{"formula": "reaction Co(CH2CHCH2)(CO)3(g) + 2 SiH3N(CH3)2(g) → CoSi2(s) + 5/2 C2H2(g) + 2 HCN(g) + 3 CO(g) + 8 H2(g)", "xc": "r2SCAN+rVV10//rev-vdW-DF2", "remark": "this method missed its lab check, putting depositions too far uphill", "ΔE_rxn (electronic) [eV]": 12.90, "ΔG_rxn (200 °C, each gas at 1 bar) [eV]": 3.38, "ΔG_rxn (300 °C, each gas at 1 bar) [eV]": 1.74, "ΔG_rxn (400 °C, each gas at 1 bar) [eV]": 0.09}
{"formula": "reaction Cu(hfac)(vtms)(g) + 8/3 NH3(g) → Cu(s) + vtms(g) + 3/2 C2H2(g) + 2 CO(g) + 4/3 N2(g) + 6 HF(g)", "case": "hfac: hexafluoroacetylacetonate, vtms: vinyltrimethylsilane, SiC5H12", "xc": "r2SCAN+rVV10//rev-vdW-DF2", "remark": "this method missed its lab check, putting depositions too far uphill", "ΔE_rxn (electronic) [eV]": 5.60, "ΔG_rxn (200 °C, each gas at 1 bar) [eV]": -1.16, "ΔG_rxn (300 °C, each gas at 1 bar) [eV]": -2.43, "ΔG_rxn (400 °C, each gas at 1 bar) [eV]": -3.69}
{"formula": "reaction Ir(acac)3(g) + 3/2 SiH4(g) → Ir(s) + 3/2 SiH3OC(CH3)(CHC(CH3)(O))(g) + 3 C2H4(g) + 3/2 CO2(g)", "case": "acac: acetylacetonate", "xc": "r2SCAN+rVV10//rev-vdW-DF2", "remark": "this method missed its lab check, putting depositions too far uphill", "ΔE_rxn (electronic) [eV]": 0.76, "ΔG_rxn (200 °C, each gas at 1 bar) [eV]": -2.26, "ΔG_rxn (300 °C, each gas at 1 bar) [eV]": -2.86, "ΔG_rxn (400 °C, each gas at 1 bar) [eV]": -3.45}
{"formula": "the reaction Co(iPr-amd)2(g) + CH3CH(CH3)OH(g) → Co(s) + 2 HiPr-amd(g) + CH3C(CH3)O(g)", "case": "HiPr-amd: N,N'-diisopropylacetamidine, iPr-amd: N,N'-diisopropylacetamidinate", "xc": "RPBE//rev-vdW-DF2", "remark": "this method missed its lab check, putting depositions too far uphill", "ΔE_rxn (electronic) [eV]": -1.35, "ΔG_rxn (200 °C, each gas at 1 bar) [eV]": -2.44, "ΔG_rxn (300 °C, each gas at 1 bar) [eV]": -2.65, "ΔG_rxn (400 °C, each gas at 1 bar) [eV]": -2.86}
{"formula": "the reaction MoI4(g) + N2H4(g) → MoN(s) + 1/2 H2(g) + 2 I2(g) + NH3(g)", "xc": "r2SCAN+rVV10//rev-vdW-DF2", "remark": "this method missed its lab check, putting depositions too far uphill", "ΔE_rxn (electronic) [eV]": -0.68, "ΔG_rxn (200 °C, each gas at 1 bar) [eV]": -1.57, "ΔG_rxn (300 °C, each gas at 1 bar) [eV]": -1.71, "ΔG_rxn (400 °C, each gas at 1 bar) [eV]": -1.85}
{"formula": "reaction Al(C2H5)3(g) + NiCp(NO)(g) → NiAl(s) + 5 C2H4(g) + CO(g) + 1/2 N2(g)", "xc": "RPBE//rev-vdW-DF2", "remark": "this method missed its lab check, putting depositions too far uphill", "ΔE_rxn (electronic) [eV]": -0.18, "ΔG_rxn (200 °C, each gas at 1 bar) [eV]": -3.64, "ΔG_rxn (300 °C, each gas at 1 bar) [eV]": -4.30, "ΔG_rxn (400 °C, each gas at 1 bar) [eV]": -4.94}
{"formula": "reaction 2 WOCl4(g) + 6 HI(g) → W(s) + WO2Cl2(g) + 3 I2(g) + 6 HCl(g)", "xc": "r2SCAN+rVV10//rev-vdW-DF2", "remark": "this method missed its lab check, putting depositions too far uphill", "ΔE_rxn (electronic) [eV]": 2.15, "ΔG_rxn (200 °C, each gas at 1 bar) [eV]": 1.00, "ΔG_rxn (300 °C, each gas at 1 bar) [eV]": 0.74, "ΔG_rxn (400 °C, each gas at 1 bar) [eV]": 0.49}
{"formula": "the reaction Mo(CH2CHCHCH2)3(g) + 5 NH3(g) → Mo(s) + 5 HCN(g) + 7 CH4(g)", "xc": "optB88-vdW//rev-vdW-DF2", "remark": "this method missed its lab check, putting depositions too far uphill", "ΔE_rxn (electronic) [eV]": 1.70, "ΔG_rxn (200 °C, each gas at 1 bar) [eV]": -3.52, "ΔG_rxn (300 °C, each gas at 1 bar) [eV]": -4.46, "ΔG_rxn (400 °C, each gas at 1 bar) [eV]": -5.39}
{"formula": "reaction Ni(CH2CHCH2)Cp(g) + 16 N2O(g) → Ni(s) + 8 CO2(g) + 5 H2(g) + 16 N2(g)", "xc": "r2SCAN+rVV10//rev-vdW-DF2", "remark": "this method missed its lab check, putting depositions too far uphill", "ΔE_rxn (electronic) [eV]": -38.67, "ΔG_rxn (200 °C, each gas at 1 bar) [eV]": -48.07, "ΔG_rxn (300 °C, each gas at 1 bar) [eV]": -49.72, "ΔG_rxn (400 °C, each gas at 1 bar) [eV]": -51.40}
{"formula": "reaction 7 AlH3(N(CH3)3)(g) + ZrF4(g) → ZrAl3(s) + 4 AlH2F(g) + 7 N(CH3)3(g) + 13/2 H2(g)", "xc": "rev-vdW-DF2", "remark": "this method missed its lab check, putting depositions too far uphill", "ΔE_rxn (electronic) [eV]": 2.78, "ΔG_rxn (200 °C, each gas at 1 bar) [eV]": -3.67, "ΔG_rxn (300 °C, each gas at 1 bar) [eV]": -4.89, "ΔG_rxn (400 °C, each gas at 1 bar) [eV]": -6.12}
{"formula": "reaction TiCpCl3(g) + 4 SiH2Cl2(g) → TiSi2(s) + CpH(g) + 2 SiCl2(g) + 7 HCl(g)", "xc": "rev-vdW-DF2", "remark": "this method missed its lab check, putting depositions too far uphill", "ΔE_rxn (electronic) [eV]": 8.74, "ΔG_rxn (200 °C, each gas at 1 bar) [eV]": 5.36, "ΔG_rxn (300 °C, each gas at 1 bar) [eV]": 4.70, "ΔG_rxn (400 °C, each gas at 1 bar) [eV]": 4.04}
{"formula": "reaction Pt(CH3)3Cp(g) + 8 HCOOH(g) → Pt(s) + 16 CO(g) + 15 H2(g)", "xc": "r2SCAN+rVV10//rev-vdW-DF2", "remark": "this method missed its lab check, putting depositions too far uphill", "ΔE_rxn (electronic) [eV]": 20.83, "ΔG_rxn (200 °C, each gas at 1 bar) [eV]": 2.97, "ΔG_rxn (300 °C, each gas at 1 bar) [eV]": 0.02, "ΔG_rxn (400 °C, each gas at 1 bar) [eV]": -2.95}